| formula | space group | theory | result |
|---|---|---|---|
| SrNi4Ge2 | I4/mcm | r2SCAN meta-GGA | volume-specific absorption cross-section σ_abs/V of a small sphere in H₂O (400–700 nm) 23 μm²/μm³; volume-specific absorption cross-section σ_abs/V of a small sphere in H₂O (700–1350 nm) 6.7 μm²/μm³ |
| Ti6Sn2ON | C2/m | r2SCAN meta-GGA | D(EF) with spin-orbit interaction 0.66 per eV per atom |
| Sc3CuGa3 | C2/m | r2SCAN meta-GGA | modulus of rigidity 55.6 GPa; Young's modulus of elasticity 139 GPa; Poisson's ratio 0.25; mass per unit volume 5.25 g/cm^3; incompressibility K 90.9 GPa; universal elastic anisotropy (AU) 0.10 |
| DyY3V4O16 | C222 | r2SCAN meta-GGA | effective electron mass in the a direction 1.0 m_0; electron effective mass along [001] 1.4 m_0; me* along b 1.4 m_0 |